First-principles data

According to r2SCAN meta-GGA, the (100) facet of Y3Co3Al (Cmcm, no. 63) (Y3Co3Al-terminated, with Y3Co3Al beneath) has a vacuum work function of 3.65 eV. According to r2SCAN meta-GGA, the (001) facet of Zr4Co2In4Sn (P2/m, no. 10) (terminated by a half-occupied layer of Sn, with ZrIn beneath) has a vacuum work function of 4.27 eV.